WC run on AuNiPdIn (P3m1) (remark: doubtful) finished: density of states within about 0.4 eV of the Fermi energy = 0.871 states/eV per atom
PW91 run on Fe2Co2NiPd (P3m1), 1:1 superlattice finished: magnetic moment per atom = 1.6 μB/atom
GGA-PBE run on Eu4SeSTe2 (P4/mmm), 1:1 superlattice finished: calculated bandgap energy = 0.0 eV
MACE-MPA-0 (machine-learned potential) run on TaVNb2C2N2 (Pm), 1 + 1 superlattice finished: cell volume per atom = 11 Å^3/atom
LDA (VWN) run on Bi2SeTe2, sheet, two layers, parallel, Te over Te finished: calculated bandgap energy = 0.5 eV
GGA-PBE run on GaN (P63/mmc) finished: ρ_calc = 5.939 g cm⁻³, mean NN distance = 1.919 angstrom, unit-cell parameter a = 3.323 angstrom, cell length c = 4.895 angstrom, avg. distance from Ga to its 5 NNs = 2.130 angstrom [experiment: GaN (hexagonal, P63mc): density = 6.07 g/cm³]
LDA (VWN) run on TaSe2, atomically thin sheet, two stacked monolayers, same orientation, selenium over hollow sites finished: density of states within about 0.2 eV of the Fermi energy = 0.803 states/eV per atom
PET-OMat-S (machine-learned potential) run on Al3Sn (I4/mmm) finished: cell volume per atom = 20 Å^3/atom
r2SCAN meta-GGA run on TiRuNiAl (P4mm) finished: density of states within about 0.4 eV of the Fermi energy = 0.409 states/eV per atom
WC run on GdC (Fm-3m) (remark: doubtful) finished: density of states within about 0.4 eV of the Fermi energy = 1.065 states/eV per atom, spin polarization P close to the Fermi level = -18.43 %
r2SCAN meta-GGA run on Ni2SeS (R3m), 1:1 superlattice finished: ρ_calc = 6.465 g cm⁻³, mean NN distance = 2.282 angstrom, unit-cell parameter a = 9.732 angstrom, cell length c = 6.437 angstrom, avg. distance from S to its 5 NNs = 2.299 angstrom, avg. distance from Se to its 5 NNs = 2.396 angstrom
GGA-PBEsol run on Fe4Sb2TeSe (P-6m2), 2:2 superlattice finished: ρ_calc = 8.580 g cm⁻³, mean NN distance = 2.493 angstrom, unit-cell parameter a = 3.909 angstrom, cell length c = 19.70 angstrom, avg. distance from Te to its 6 NNs = 2.577 angstrom, avg. distance from Se to its 6 NNs = 2.544 angstrom
DFT-LDA run on KNaLi2Te2 (Pccm), 2:2 superlattice (remark: doubtful: it includes the strain energy of another functional's geometry) finished: heat of formation = -1.1 eV atom⁻¹
GGA-PBE run on YGaSc4N6 (P2/c), 2:2 superlattice finished: cell volume per atom = 12 Å^3/atom
SevenNet-l3i5 (machine-learned potential) run on NaAgSe (P4/nmm), 1:1 superlattice finished: heat of formation = -0.5 eV atom⁻¹
PBE+rVV10L run on InS, atomically thin sheet finished: valence band maximum below the vacuum level = 6.4 eV